Computed values

Calculations on Al2AgCuS2Se2 (space group P1, no. 1) with GW (G0W0 from r²SCAN) yield a calculated bandgap of 2.31 eV.